Relaxed structures from a DFT study of interstitial Fe in MgZn3Se4 (P-43m)

They can include metastable forms and reference structures, such as a clean host or a free molecule. Learned potentials proposed many of the starting structures, and made any amorphous part.

A periodic cell (FeMg6Se24Zn18, charge +1, atomic moments summing to 2.8 μB), relaxed in r2SCAN:
49
Lattice="-5.7376 -5.7376 5.7376 -5.7376 5.7376 5.7376 -5.7376 0 -11.4751" pbc="T T T"
Se -7.178 -1.439 -9.987
Zn -8.596 0.018 -8.61
Se -9.98 -1.441 -7.194
Se -7.212 1.485 -7.21
Zn -8.616 2.871 -5.762
Zn -8.601 -2.865 -5.731
Mg -11.461 0.018 -5.734
Mg -5.764 0.012 -5.736
Se -10.041 -4.223 -4.273
Se -10.006 1.491 -4.274
Se -7.22 -1.456 -4.248
Zn -2.822 0.117 -2.969
Zn -5.773 -2.845 -2.864
Zn -14.331 -0.019 -2.856
Zn -8.625 0.022 -2.87
Zn -11.474 2.862 -2.87
Zn -11.501 -2.836 -2.849
Se -10.017 -1.438 -1.467
Se -12.972 1.488 -1.492
Se -7.23 1.5 -1.471
Se -10.041 4.264 -1.454
Se -4.193 -1.38 -1.445
Fe -5.874 -2.778 -0.232
Zn -8.656 -2.865 -0.029
Mg -11.504 0.029 -0.013
Mg -5.72 0.126 0.014
Zn -8.626 2.882 0.002
Se -12.962 -1.459 1.442
Se -10.046 -4.224 1.457
Se -7.2 -1.419 1.48
Se -10.051 1.508 1.472
Se -4.244 1.522 1.491
Se -7.228 4.258 1.489
Zn -14.492 -0.098 2.746
Zn -11.514 -2.838 2.872
Zn -5.733 -2.819 2.938
Zn -8.69 0.098 2.911
Zn -5.732 2.886 2.883
Se -9.998 -1.47 4.248
Se -13.041 1.349 4.249
Se -7.21 -4.24 4.265
Se -7.199 1.479 4.269
Mg -5.746 -5.707 5.732
Zn -8.596 -2.843 5.739
Mg -11.5 -0.076 5.727
Zn -8.514 2.92 5.744
Se -7.21 -1.436 7.196
Se -10.058 1.529 7.151
Se -10.021 -1.438 10.004

A periodic cell (FeMg6Se24Zn18, atomic moments summing to 2.1 μB), relaxed in r2SCAN:
49
Lattice="-5.7376 -5.7376 5.7376 -5.7376 5.7376 5.7376 -5.7376 0 -11.4751" pbc="T T T"
Se -7.251 1.44 -7.251
Zn -8.619 -2.918 -5.837
Mg -5.654 0.102 -5.81
Zn -8.623 2.839 -5.764
Mg -11.447 -0.018 -5.73
Se -7.171 -1.453 -4.501
Se -10.019 -4.285 -4.309
Se -9.984 1.45 -4.252
Se -12.925 4.264 -4.264
Zn -11.575 -2.91 -2.937
Zn -2.829 0.033 -2.897
Zn -11.477 2.846 -2.882
Zn -5.673 -2.774 -2.826
Zn -8.534 0.072 -2.799
Fe -8.108 -2.337 -2.531
Se -10.167 -1.515 -1.475
Se -4.169 -1.435 -1.46
Se -12.941 1.419 -1.517
Se -7.171 1.575 -1.454
Se -10.022 4.25 -1.49
Mg -5.776 -0.04 -0.082
Zn -8.515 -2.795 -0.024
Mg -11.476 0.055 0.04
Zn -8.6 2.926 0.018
Se -9.951 -4.225 1.441
Se -12.944 -1.494 1.413
Se -4.287 1.437 1.411
Se -7.184 -1.439 1.496
Se -9.99 1.512 1.486
Se -7.176 4.285 1.473
Zn -11.44 -2.838 2.823
Zn -14.376 -0.092 2.803
Zn -2.902 -0.022 2.826
Zn -5.723 2.832 2.833
Zn -5.736 -2.875 2.854
Zn -8.585 0.036 2.875
Se -4.284 -1.481 4.236
Se -9.991 -1.446 4.236
Se -12.964 1.329 4.233
Se -4.269 4.243 4.233
Se -7.189 -4.259 4.26
Se -7.168 1.466 4.279
Zn -8.636 -2.884 5.696
Mg -11.431 -0.01 5.747
Zn -8.552 2.867 5.735
Mg -5.747 5.702 5.695
Se -7.243 -1.48 7.148
Se -9.992 1.485 7.186
Zn -8.617 -0.029 8.571

A periodic cell (FeMg6Se24Zn18, atomic moments summing to 2 μB), relaxed in r2SCAN:
49
Lattice="-5.7376 -5.7376 5.7376 -5.7376 5.7376 5.7376 -5.7376 0 -11.4751" pbc="T T T"
Se -7.209 -1.45 -9.999
Zn -8.595 0.018 -8.598
Se -7.218 1.514 -7.201
Zn -8.63 2.925 -5.771
Mg -11.475 -5.712 -5.711
Zn -8.63 -2.824 -5.749
Mg -5.757 0.055 -5.723
Se -10.02 -4.205 -4.26
Se -7.233 -1.434 -4.28
Se -10.026 1.528 -4.318
Zn -11.508 -2.823 -2.874
Zn -5.768 -2.815 -2.875
Zn -8.617 0.087 -2.935
Zn -11.464 2.891 -2.859
Zn -2.871 0.008 -2.839
Se -7.19 -4.245 -1.471
Se -4.263 -1.478 -1.466
Se -12.986 1.522 -1.493
Se -6.943 1.555 -1.535
Se -10.039 4.353 -1.484
Se -10.021 -1.484 -1.365
Fe -8.792 0.567 -0.55
Zn -8.623 2.95 -0.061
Zn -8.572 -2.89 0.033
Mg -5.713 -0.005 0.022
Mg -11.547 0.063 -0.023
Se -9.981 -4.26 1.479
Se -7.186 -1.468 1.501
Se -12.993 -1.405 1.453
Se -10.025 1.403 1.525
Se -4.261 1.484 1.495
Se -7.241 4.29 1.462
Zn -11.368 -2.689 2.733
Zn -5.748 2.901 2.848
Zn -5.726 -2.874 2.897
Zn -8.576 -0.002 2.923
Zn -14.363 0.066 2.875
Se -7.207 -4.258 4.292
Se -9.977 -1.443 4.306
Se -4.279 -1.432 4.268
Se -7.193 1.506 4.269
Mg -11.489 0.008 5.744
Mg -5.747 0.028 5.731
Zn -8.599 2.882 5.743
Zn -8.605 -2.874 5.761
Se -7.22 -1.426 7.211
Se -10.021 1.493 7.194
Zn -8.635 0.037 8.595
Se -10.032 -1.42 9.986

A periodic cell (FeMg6Se24Zn18, atomic moments summing to 3.4 μB), relaxed in r2SCAN:
49
Lattice="-5.7376 -5.7376 5.7376 -5.7376 5.7376 5.7376 -5.7376 0 -11.4751" pbc="T T T"
Se -7.264 1.423 -7.265
Zn -8.625 -2.913 -5.909
Mg -5.681 0.075 -5.817
Zn -8.623 2.837 -5.797
Mg -11.444 -0.021 -5.73
Se -7.192 -1.496 -4.529
Se -9.967 -4.236 -4.264
Se -9.966 1.445 -4.268
Se -12.9 4.283 -4.27
Zn -11.625 -2.9 -2.944
Zn -2.801 0.031 -2.87
Zn -11.479 2.826 -2.901
Zn -5.626 -2.784 -2.825
Zn -8.492 0.107 -2.799
Fe -8.032 -2.284 -2.335
Se -12.955 1.407 -1.557
Se -10.23 -1.502 -1.505
Se -7.153 1.624 -1.453
Se -10.045 4.226 -1.492
Se -4.153 -1.424 -1.45
Mg -5.811 -0.054 -0.103
Mg -17.17 0.014 0
Mg -11.498 0.073 0.031
Zn -8.601 2.935 0.016
Zn -8.56 -2.807 0.063
Se -12.943 -1.509 1.381
Se -4.317 1.434 1.398
Se -9.969 -4.259 1.46
Se -7.194 -1.426 1.524
Se -9.98 1.502 1.48
Se -7.181 4.285 1.481
Zn -5.739 -2.876 2.846
Zn -11.436 -2.813 2.814
Zn -14.371 -0.157 2.806
Zn -2.911 -0.018 2.794
Zn -5.725 2.843 2.842
Zn -8.574 0.053 2.899
Se -4.294 -1.469 4.21
Se -9.979 -1.448 4.224
Se -12.965 1.259 4.223
Se -4.276 4.259 4.239
Se -7.167 -4.256 4.273
Se -7.159 1.48 4.291
Zn -8.655 -2.905 5.684
Mg -11.421 -0.039 5.749
Zn -8.535 2.89 5.743
Se -7.266 -1.485 7.116
Se -9.993 1.494 7.171
Zn -8.635 -0.045 8.543

A periodic cell (FeMg6Se24Zn18, charge +2, atomic moments summing to 3.7 μB), relaxed in r2SCAN with forces of up to 0.11 eV/Å left:
49
Lattice="-5.7376 -5.7376 5.7376 -5.7376 5.7376 5.7376 -5.7376 0 -11.4751" pbc="T T T"
Se -7.189 -1.448 -10.011
Se -7.23 1.456 -7.213
Zn -8.595 -2.869 -5.922
Mg -5.66 0.082 -5.818
Zn -8.62 2.878 -5.771
Se -9.997 -4.283 -4.286
Se -7.172 -1.442 -4.3
Se -10.014 1.494 -4.306
Zn -11.635 -2.857 -2.892
Fe -8.584 -2.852 -2.92
Zn -2.828 0.005 -2.865
Zn -8.584 0.173 -2.889
Zn -11.468 2.889 -2.911
Se -7.185 -4.265 -1.483
Se -9.994 -1.455 -1.489
Se -4.224 -1.438 -1.454
Se -12.909 1.457 -1.525
Se -7.169 1.496 -1.461
Se -10.002 4.245 -1.466
Mg -5.705 0.019 0.003
Mg -11.501 0.07 0.031
Zn -8.559 2.893 0.002
Zn -8.58 -2.848 0.152
Se -12.901 -1.503 1.425
Se -9.953 1.466 1.44
Se -9.996 -4.274 1.482
Se -7.17 -1.436 1.481
Se -4.252 1.49 1.456
Se -7.191 4.29 1.466
Zn -2.879 0 2.821
Zn -5.718 2.873 2.849
Zn -11.444 -2.862 2.875
Zn -5.723 -2.874 2.856
Zn -14.309 -0.166 2.854
Zn -8.572 0.013 2.888
Zn -11.288 2.889 2.862
Se -9.988 -1.455 4.241
Se -4.273 -1.443 4.237
Se -7.195 -4.239 4.252
Se -7.191 1.501 4.252
Mg -5.791 5.687 5.647
Zn -8.616 -2.874 5.713
Mg -5.742 0.02 5.703
Zn -8.567 2.88 5.734
Mg -11.387 -0.046 5.789
Se -7.219 -1.443 7.16
Se -9.986 1.502 7.192
Zn -8.619 -0.001 8.569
Se -9.987 -1.457 9.981

A periodic cell (FeMg6Se24Zn18, atomic moments summing to 2 μB), relaxed in r2SCAN:
49
Lattice="-5.7376 -5.7376 5.7376 -5.7376 5.7376 5.7376 -5.7376 0 -11.4751" pbc="T T T"
Zn -8.586 -0.008 -8.526
Fe -8.412 2.486 -8.07
Se -6.88 1.179 -7.051
Zn -8.633 -2.892 -5.728
Mg -11.478 -0.007 -5.723
Zn -8.581 2.717 -5.664
Mg -11.455 5.689 -5.706
Mg -5.547 -0.217 -5.478
Se -10.022 -4.275 -4.259
Se -7.254 -1.532 -4.193
Se -10.058 1.432 -4.192
Zn -5.784 2.889 -2.857
Zn -11.516 -2.915 -2.817
Zn -8.627 -0.019 -2.813
Zn -2.86 0.004 -2.824
Zn -11.534 2.877 -2.842
Se -4.282 -1.474 -1.467
Se -12.981 1.456 -1.459
Se -9.991 4.205 -1.46
Se -7.241 -4.295 -1.426
Se -10.039 -1.483 -1.444
Se -7.185 1.435 -1.449
Zn -8.625 -2.867 0.013
Mg -11.53 -0.036 0.016
Mg -5.717 -0.018 0.042
Zn -8.626 2.792 -0.013
Se -7.293 4.266 1.441
Se -13.007 -1.486 1.49
Se -7.226 -1.462 1.486
Se -1.506 -1.482 1.468
Se -10.054 1.45 1.477
Se -4.28 1.545 1.459
Se -9.978 -4.238 1.551
Zn -5.847 2.889 2.835
Zn -5.759 -2.864 2.875
Zn -14.379 -0.001 2.894
Zn -8.638 0.007 2.864
Zn -11.51 2.821 2.922
Se -7.179 -4.286 4.294
Se -4.292 -1.486 4.284
Se -10.039 -1.449 4.254
Se -7.218 1.453 4.266
Zn -8.624 -2.855 5.661
Zn -8.608 2.868 5.714
Mg -11.501 -0.024 5.761
Se -7.269 -1.47 7.213
Se -10.051 1.513 7.165
Zn -8.673 0.086 8.57
Se -10.051 -1.453 9.898

A periodic cell (FeMg6Se24Zn18, charge -2, atomic moments summing to 2 μB), relaxed in r2SCAN with forces of up to 0.11 eV/Å left:
49
Lattice="-5.7376 -5.7376 5.7376 -5.7376 5.7376 5.7376 -5.7376 0 -11.4751" pbc="T T T"
Se -7.301 1.375 -7.258
Zn -8.608 -2.989 -5.899
Mg -5.741 0.041 -5.752
Zn -8.6 2.827 -5.779
Mg -11.387 -0.035 -5.662
Se -7.211 -1.605 -4.556
Se -10.037 -4.305 -4.33
Se -9.886 1.436 -4.2
Se -12.888 4.269 -4.217
Zn -11.652 -2.963 -2.949
Zn -2.825 0.1 -2.87
Zn -11.43 2.819 -2.874
Zn -5.683 -2.707 -2.745
Zn -8.301 0.192 -2.617
Fe -7.996 -2.12 -2.28
Se -10.268 -1.584 -1.59
Se -12.932 1.362 -1.585
Se -10.044 4.265 -1.471
Se -4.053 -1.393 -1.407
Se -7.017 1.862 -1.337
Mg -6.44 -0.637 -0.724
Zn -8.457 -2.689 0.014
Mg -11.409 0.031 -0.029
Zn -8.597 3.008 0.081
Se -4.39 1.346 1.33
Se -9.958 -4.201 1.418
Se -12.934 -1.466 1.35
Se -9.981 1.53 1.504
Se -7.156 4.343 1.544
Se -7.145 -1.373 1.657
Zn -11.381 -2.714 2.79
Zn -14.386 -0.114 2.78
Zn -2.984 0.009 2.765
Zn -5.663 2.793 2.789
Zn -5.717 -2.866 2.893
Zn -8.533 0.126 2.942
Se -12.996 1.275 4.162
Se -4.258 4.234 4.225
Se -7.17 -4.239 4.295
Se -4.268 -1.485 4.253
Se -9.94 -1.379 4.252
Se -7.087 1.503 4.36
Zn -8.727 -2.949 5.725
Mg -11.495 0.001 5.698
Mg -5.744 5.682 5.694
Zn -8.512 2.891 5.782
Se -7.28 -1.515 7.094
Se -10.012 1.483 7.171
Zn -8.622 -0.062 8.518

A periodic cell (FeMg6Se24Zn18, charge -2), relaxed in r2SCAN:
49
Lattice="-5.7376 -5.7376 5.7376 -5.7376 5.7376 5.7376 -5.7376 0 -11.4751" pbc="T T T"
Se -7.17 -1.44 -9.972
Se -7.269 1.423 -7.251
Se -9.959 -1.47 -7.195
Zn -8.557 -2.919 -5.797
Zn -8.596 2.883 -5.798
Mg -11.427 -0.021 -5.716
Mg -5.713 0.087 -5.737
Se -7.064 -1.599 -4.458
Se -10.012 -4.284 -4.311
Se -9.984 1.513 -4.285
Zn -11.537 -2.914 -2.889
Zn -11.467 2.865 -2.866
Zn -2.816 0.045 -2.849
Zn -8.531 0.125 -2.844
Zn -5.687 -2.79 -2.717
Fe -8.056 -2.09 -2.375
Se -12.931 1.403 -1.541
Se -10.048 4.272 -1.457
Se -10.167 -1.606 -1.407
Se -4.11 -1.4 -1.395
Se -7.149 1.748 -1.445
Mg -6.562 -0.692 -0.863
Zn -8.437 -2.775 0.006
Mg -11.409 0.059 0.005
Zn -8.6 2.958 0.068
Se -4.384 1.354 1.329
Se -12.923 -1.461 1.38
Se -9.922 -4.223 1.456
Se -9.97 1.507 1.532
Se -7.153 4.32 1.511
Se -7.103 -1.4 1.585
Zn -11.392 -2.782 2.823
Zn -14.387 -0.111 2.802
Zn -2.969 0.042 2.774
Zn -5.662 2.792 2.78
Zn -5.684 -2.844 2.9
Zn -8.534 0.044 2.903
Se -13.01 1.315 4.182
Se -7.161 -4.23 4.287
Se -9.944 -1.418 4.274
Se -7.129 1.496 4.315
Mg -11.485 0.017 5.693
Mg -5.734 5.717 5.702
Zn -8.686 -2.945 5.768
Zn -8.528 2.898 5.768
Se -7.222 -1.506 7.146
Se -9.995 1.484 7.178
Zn -8.599 -0.037 8.534
Se -10.005 -1.471 9.947

A periodic cell (FeMg6Se24Zn18, charge -2, atomic moments summing to 3.4 μB), relaxed in r2SCAN with forces of up to 0.11 eV/Å left:
49
Lattice="-5.7376 -5.7376 5.7376 -5.7376 5.7376 5.7376 -5.7376 0 -11.4751" pbc="T T T"
Se -7.176 -1.436 -9.953
Se -7.284 1.403 -7.249
Zn -8.613 -2.996 -5.905
Mg -5.71 0.077 -5.758
Zn -8.628 2.837 -5.794
Mg -11.41 -0.008 -5.675
Se -7.156 -1.617 -4.566
Se -10.011 -4.333 -4.331
Se -9.908 1.45 -4.215
Zn -11.609 -2.981 -2.968
Zn -2.807 0.105 -2.865
Zn -11.45 2.835 -2.897
Zn -5.641 -2.713 -2.755
Zn -8.281 0.178 -2.737
Fe -8.046 -2.218 -2.322
Se -12.922 1.374 -1.584
Se -10.269 -1.572 -1.527
Se -10.048 4.258 -1.463
Se -4.08 -1.374 -1.418
Se -7.055 1.81 -1.307
Mg -6.449 -0.646 -0.716
Mg -11.437 0.067 0.002
Zn -8.446 -2.702 0.067
Zn -8.603 3.007 0.093
Se -12.918 -1.498 1.348
Se -4.39 1.353 1.335
Se -9.953 -4.196 1.443
Se -9.987 1.534 1.515
Se -7.158 4.349 1.539
Se -7.162 -1.338 1.658
Zn -11.41 -2.755 2.831
Zn -14.384 -0.178 2.766
Zn -2.984 0.031 2.782
Zn -5.663 2.794 2.791
Zn -5.715 -2.847 2.878
Zn -8.551 0.145 2.963
Se -12.993 1.253 4.14
Se -7.157 -4.233 4.293
Se -4.266 -1.47 4.267
Se -9.954 -1.393 4.257
Se -7.108 1.531 4.363
Zn -8.711 -2.949 5.732
Mg -11.474 0.004 5.713
Mg -5.744 5.674 5.69
Zn -8.527 2.907 5.79
Se -7.243 -1.538 7.098
Se -10.019 1.502 7.164
Zn -8.601 -0.052 8.492
Se -9.993 -1.494 9.947

A periodic cell (FeMg6Se24Zn18, charge -1, atomic moments summing to 2.8 μB), relaxed in r2SCAN:
49
Lattice="-5.7376 -5.7376 5.7376 -5.7376 5.7376 5.7376 -5.7376 0 -11.4751" pbc="T T T"
Se -7.282 1.407 -7.269
Zn -8.615 -2.926 -5.874
Mg -5.701 0.084 -5.793
Zn -8.606 2.834 -5.783
Mg -11.424 -0.027 -5.696
Se -7.171 -1.531 -4.515
Se -10.015 -4.283 -4.323
Se -9.924 1.433 -4.23
Se -12.886 4.277 -4.229
Zn -11.622 -2.941 -2.959
Zn -2.8 0.093 -2.876
Zn -11.442 2.828 -2.882
Zn -5.607 -2.723 -2.766
Zn -8.4 0.142 -2.705
Fe -8.003 -2.226 -2.295
Se -10.244 -1.536 -1.539
Se -12.94 1.407 -1.549
Se -10.036 4.26 -1.475
Se -4.062 -1.39 -1.42
Se -7.1 1.754 -1.398
Mg -6.408 -0.633 -0.701
Mg -11.453 0.063 0.012
Zn -8.483 -2.71 0.077
Zn -8.599 2.982 0.066
Se -4.396 1.342 1.317
Se -9.961 -4.207 1.44
Se -12.939 -1.475 1.372
Se -9.975 1.516 1.502
Se -7.162 4.323 1.516
Se -7.15 -1.385 1.634
Zn -11.409 -2.747 2.817
Zn -14.388 -0.115 2.785
Zn -2.97 0.021 2.752
Zn -5.663 2.79 2.781
Zn -5.706 -2.866 2.897
Zn -8.55 0.1 2.942
Se -4.263 -1.461 4.248
Se -12.974 1.283 4.188
Se -4.257 4.235 4.22
Se -7.165 -4.234 4.293
Se -9.958 -1.406 4.253
Se -7.114 1.505 4.332
Zn -8.716 -2.95 5.738
Mg -11.45 -0.008 5.736
Mg -5.731 5.693 5.692
Zn -8.511 2.889 5.781
Se -7.268 -1.507 7.111
Se -9.993 1.493 7.188
Zn -8.607 -0.051 8.542

A periodic cell (FeMg6Se24Zn18, charge -1, atomic moments summing to 1.4 μB), relaxed in r2SCAN with forces of up to 0.11 eV/Å left:
49
Lattice="-5.7376 -5.7376 5.7376 -5.7376 5.7376 5.7376 -5.7376 0 -11.4751" pbc="T T T"
Se -7.273 1.421 -7.252
Zn -8.596 -2.916 -5.852
Mg -5.714 0.067 -5.775
Zn -8.607 2.853 -5.773
Mg -11.434 -0.02 -5.707
Se -7.172 -1.529 -4.461
Se -9.997 -4.269 -4.306
Se -12.901 4.286 -4.251
Se -9.949 1.461 -4.24
Zn -11.585 -2.922 -2.927
Zn -2.826 0.047 -2.864
Zn -11.447 2.865 -2.878
Zn -5.659 -2.813 -2.822
Zn -8.438 0.176 -2.749
Fe -8.044 -2.162 -2.298
Se -10.186 -1.523 -1.526
Se -4.143 -1.44 -1.452
Se -12.92 1.42 -1.54
Se -10.012 4.29 -1.48
Se -7.104 1.743 -1.408
Mg -6.469 -0.647 -0.736
Zn -8.505 -2.799 0.046
Mg -11.438 0.055 0.002
Zn -8.595 2.982 0.055
Se -4.392 1.339 1.328
Se -9.965 -4.233 1.447
Se -12.921 -1.466 1.387
Se -9.961 1.502 1.477
Se -7.157 4.318 1.512
Se -7.16 -1.428 1.597
Zn -11.395 -2.762 2.822
Zn -14.347 -0.064 2.795
Zn -2.961 0.029 2.763
Zn -5.657 2.791 2.784
Zn -5.707 -2.872 2.899
Zn -8.55 0.072 2.921
Se -12.925 1.333 4.215
Se -7.182 -4.251 4.288
Se -4.258 -1.462 4.254
Se -9.951 -1.414 4.267
Se -7.129 1.501 4.314
Mg -5.723 5.711 5.7
Zn -8.704 -2.954 5.76
Mg -11.432 0.003 5.752
Zn -8.537 2.896 5.759
Se -7.251 -1.502 7.13
Se -9.975 1.494 7.201
Zn -8.592 -0.041 8.557
Se -9.993 -1.489 9.962

A periodic cell (FeMg6Se24Zn18, charge +1, atomic moments summing to 2.8 μB), relaxed in r2SCAN:
49
Lattice="-5.7376 -5.7376 5.7376 -5.7376 5.7376 5.7376 -5.7376 0 -11.4751" pbc="T T T"
Se -7.172 -1.437 -10.034
Se -7.239 1.441 -7.238
Zn -8.592 -2.85 -5.898
Mg -5.638 0.091 -5.821
Zn -8.623 2.862 -5.79
Mg -11.415 -5.686 -5.72
Se -7.152 -1.434 -4.428
Se -10.011 1.472 -4.308
Se -9.907 -4.177 -4.207
Zn -11.614 -2.862 -2.897
Zn -2.822 -0.016 -2.868
Zn -8.608 0.07 -2.899
Zn -11.483 2.863 -2.916
Fe -8.304 -2.546 -2.576
Se -10.159 -1.436 -1.46
Se -4.259 -1.449 -1.478
Se -12.935 1.451 -1.527
Se -7.199 1.468 -1.488
Se -10.007 4.235 -1.496
Zn -8.595 -2.868 0.04
Mg -5.725 0.017 -0.008
Zn -8.581 2.88 -0.018
Mg -11.52 0.096 0.068
Se -12.931 -1.512 1.418
Se -7.2 -1.458 1.442
Se -4.262 1.487 1.445
Se -9.968 -4.27 1.478
Se -9.963 1.484 1.464
Se -7.186 4.267 1.455
Zn -11.47 -2.878 2.847
Zn -5.749 -2.878 2.834
Zn -14.313 -0.126 2.848
Zn -2.886 -0.013 2.809
Zn -8.586 -0.004 2.87
Zn -11.389 2.884 2.851
Zn -5.728 2.865 2.861
Se -10.001 -1.477 4.226
Se -4.291 -1.459 4.21
Se -7.175 -4.268 4.263
Se -12.883 1.339 4.273
Se -7.196 1.476 4.253
Zn -8.615 -2.881 5.687
Mg -5.738 -0.004 5.708
Zn -8.565 2.897 5.708
Mg -11.362 -0.045 5.805
Se -7.237 -1.462 7.148
Se -9.964 1.513 7.193
Zn -8.615 -0.014 8.571
Se -10.006 -1.447 9.993

A periodic cell (FeMg6Se24Zn18, charge +3, atomic moments summing to 4.4 μB), relaxed in r2SCAN with forces of up to 0.15 eV/Å left:
49
Lattice="-5.7376 -5.7376 5.7376 -5.7376 5.7376 5.7376 -5.7376 0 -11.4751" pbc="T T T"
Zn -8.562 -0.237 -8.608
Se -9.996 -1.527 -7.182
Se -7.195 1.478 -7.222
Se -9.956 4.214 -7.235
Mg -11.374 0.049 -5.799
Mg -11.5 -5.69 -5.666
Zn -8.546 -2.867 -5.705
Mg -5.6 -0.096 -5.631
Zn -8.582 2.845 -5.498
Se -9.935 -4.307 -4.282
Se -7.181 -1.469 -4.255
Se -12.885 4.198 -4.298
Se -12.941 -1.514 -4.244
Se -10.005 1.415 -4.204
Fe -14.301 -2.891 -2.866
Zn -11.223 -2.861 -2.858
Zn -2.876 -0.013 -2.894
Zn -14.318 0.211 -2.869
Zn -5.721 2.846 -2.869
Zn -8.537 -0.031 -2.828
Zn -11.438 2.861 -2.822
Se -7.169 -4.264 -1.466
Se -4.228 -1.466 -1.473
Se -7.184 1.488 -1.462
Se -9.979 4.268 -1.48
Se -9.945 -1.458 -1.418
Se -12.895 1.473 -1.427
Mg -5.807 -0.093 -0.091
Zn -8.546 -2.905 0.012
Mg -11.424 -0.001 0.033
Zn -8.608 2.853 -0.006
Se -7.209 4.277 1.443
Se -9.976 -4.246 1.477
Se -12.902 -1.45 1.498
Se -7.187 -1.468 1.489
Se -9.983 1.485 1.476
Se -4.213 1.467 1.497
Zn -5.73 -2.866 2.841
Zn -8.619 -0.014 2.827
Zn -14.291 -0.003 2.922
Zn -5.95 2.839 2.865
Zn -11.447 2.857 2.879
Se -7.147 -4.319 4.227
Se -10.009 -1.46 4.247
Se -7.228 1.41 4.299
Zn -8.594 -2.902 5.5
Mg -11.47 -0.007 5.723
Zn -8.614 2.861 5.717
Se -10.012 1.48 7.181

A periodic cell (FeMg6Se24Zn18, charge +2, atomic moments summing to 3.7 μB), relaxed in r2SCAN with forces of up to 0.23 eV/Å left:
49
Lattice="-5.7376 -5.7376 5.7376 -5.7376 5.7376 5.7376 -5.7376 0 -11.4751" pbc="T T T"
Se -10.012 -1.43 -7.185
Se -7.209 1.504 -7.217
Zn -8.708 2.807 -5.842
Zn -8.639 -2.853 -5.744
Mg -11.455 0.044 -5.721
Mg -5.778 0.036 -5.736
Se -10.066 -4.225 -4.293
Se -7.244 -1.434 -4.285
Se -12.939 -1.396 -4.242
Se -10.005 1.528 -4.243
Zn -11.497 -2.833 -2.867
Zn -5.776 -2.702 -2.853
Zn -8.62 0.03 -2.889
Zn -5.765 2.775 -2.871
Zn -11.534 2.9 -2.891
Zn -2.902 0.034 -2.828
Se -7.216 -4.268 -1.488
Se -9.984 -1.46 -1.487
Se -12.981 1.514 -1.482
Se -10.066 4.292 -1.469
Se -4.283 -1.435 -1.442
Se -7.228 1.47 -1.445
Mg -11.491 0.027 -0.129
Zn -8.516 3.027 -0.114
Mg -5.723 0.041 0.027
Mg -0.053 0.03 -0.007
Zn -8.68 -2.768 0.085
Se -10.014 -4.261 1.464
Se -12.939 -1.404 1.504
Se -7.193 -1.445 1.474
Se -1.5 -1.429 1.47
Se -10.03 1.506 1.478
Se -4.288 1.509 1.509
Se -7.256 4.278 1.525
Zn -14.512 0.038 2.846
Zn -5.721 -2.822 2.909
Fe -11.367 0.032 2.894
Zn -8.476 0.039 2.892
Zn -2.884 0.009 2.886
Zn -5.739 2.906 2.905
Se -7.239 -4.211 4.265
Se -10.038 -1.441 4.288
Se -7.203 1.518 4.306
Zn -8.623 2.902 5.764
Zn -8.482 -2.944 5.911
Mg -11.521 0.055 5.89
Se -10.012 1.526 7.24
Zn -8.636 0.033 8.62
Se -10.025 -1.414 10.02

A periodic cell (FeMg6Se24Zn18, charge +1, atomic moments summing to 2.9 μB), relaxed in r2SCAN:
49
Lattice="-5.7376 -5.7376 5.7376 -5.7376 5.7376 5.7376 -5.7376 0 -11.4751" pbc="T T T"
Mg -5.757 -0.012 -11.386
Zn -8.577 -0.024 -8.577
Se -9.981 -1.466 -7.188
Se -7.217 1.479 -7.2
Zn -8.612 -2.887 -5.719
Mg -11.478 -0.036 -5.718
Mg -5.763 -0.003 -5.727
Zn -8.608 2.823 -5.698
Se -7.219 -1.48 -4.268
Se -10.034 1.457 -4.262
Se -10.008 -4.271 -4.248
Se -12.954 -1.49 -4.25
Zn -8.618 -0.021 -2.881
Zn -2.918 0.008 -2.866
Zn -11.495 2.845 -2.862
Zn -5.765 2.848 -2.894
Zn -11.47 -2.878 -2.849
Zn -14.294 -0.024 -2.839
Se -7.219 -4.269 -1.481
Se -10.007 -1.475 -1.468
Se -4.273 -1.483 -1.484
Se -7.226 1.458 -1.492
Se -10.047 4.286 -1.493
Se -12.951 1.457 -1.449
Zn -8.745 2.786 -0.111
Zn -8.611 -2.877 -0.011
Mg -11.483 -0.028 0.001
Mg -5.759 -0.009 -0.03
Se -7.206 -1.476 1.447
Se -7.173 4.105 1.386
Se -10.005 -4.278 1.461
Se -12.967 -1.478 1.463
Se -10.025 1.448 1.471
Se -4.263 1.393 1.478
Zn -8.603 -0.022 2.838
Zn -11.492 2.859 2.848
Zn -5.723 -2.776 2.879
Zn -14.346 -0.007 2.866
Zn -5.753 2.712 2.868
Se -10.008 -1.495 4.223
Se -4.335 4.265 4.244
Se -7.233 1.407 4.296
Se -7.175 -4.145 4.367
Mg -11.498 -0.035 5.649
Zn -8.602 2.873 5.694
Zn -8.738 -2.798 5.839
Se -10.043 1.411 7.235
Se -7.242 4.221 7.215
Fe -11.863 0.017 8.571
